According to r2SCAN+rVV10, germanous oxide (GeO) [#44] (at a pressure of 4 GPa) has an average volume per atom of 16.2 Å3/atom.

According to r²SCAN, SrSi<sub>4</sub>O<sub>9</sub> [#5] has an average volume per atom of 10.9 Å3/atom.

At the WC level, Ru<sub>3</sub>Ta [#221] shows an average volume per atom of 14.4 Å3/atom.

At the GGA-PBEsol level, IrNaRb<sub>2</sub>Cl<sub>6</sub> [#87] shows an average volume per atom of 25.6 Å3/atom.